crystal & system & theory & remark & defect transition level (-1/-2) above E$_{V}$ of Si$_{0.25}$Ge$_{0.75}$ [eV] \\
\hline
O vacancy with added NH near the interface of SiO2 on relaxed Si0.25Ge0.75(001) & d$_{int}$ = 0.0 Å (in a-SiO$_{2}$, from interface #1) & HISS & one site in one model; a metastable level in HSE06; the passivant doesn't stay bonded at the defect; its rebonding leaves an atom further out short of a bond; the same calculation in HSE06 missed its lab check & 0.78 \\